First-principles data

barium tin antimonide (BaSn2Sb2) in I4/mmm was studied in r2SCAN+rVV10, where its heat of formation equals -0.5 eV/atom.
Within r2SCAN+rVV10, KAtCl4 in I4/mcm is found to have a heat of formation of -1.2 eV/atom.
Within DFT-r2SCAN, Ba2IrAuZn6 intermetallic in Fm-3m is found to have a heat of formation of -0.4 eV/atom.
Within DFT-r2SCAN, RbScF4 in Cmcm is found to have a heat of formation of -3.9 eV/atom.